Within DFT-r2SCAN, Mn2FeNi (P4/mmm) is found to have a formation energy per atom of -0.06 eV/atom.

Within DFT-HSE06, WAl2 (Fm-3m) is found to have a formation energy per atom of 0.75 eV/atom.

Rb2Zn3SiP4 (C222) was studied in r2SCAN+rVV10, where its formation energy per atom equals -0.47 eV/atom.

PaUN2 (P4/mmm) was studied in DFT-r2SCAN, where its formation energy per atom equals -1.64 eV/atom.

Within DFT-r2SCAN, KCa4Ta3S12 (I-42d) is found to have a formation energy per atom of -1.63 eV/atom.

Cs4CdGe3Cl12 (R3m) was studied in r2SCAN+rVV10, where its formation energy per atom equals -1.66 eV/atom.

YCo4B (P6/mmm) was studied in DFT-PBE, where its formation energy per atom equals -0.30 eV/atom.

Within vdW-DF3-opt2, Ag2IrCl6 (R-3) is found to have a formation energy per atom of -0.63 eV/atom.

monoclinic BaBiO3 (C2/m) was studied in DFT-r2SCAN, where its formation energy per atom equals -2.00 eV/atom.

CuBr2Cl5 (P21/m) was studied in r2SCAN+rVV10, where its formation energy per atom equals -0.31 eV/atom.

Within DFT-PBEsol, Sc2RuBe (P4/mmm) is found to have a formation energy per atom of -0.32 eV/atom.

LiB3O5 (I-42d) was studied in r2SCAN+rVV10, where its formation energy per atom equals -2.59 eV/atom. Measurements on LiB3O5 (orthorhombic, Pna21) find a formation enthalpy of -2335.9 kJ/mol (298 K).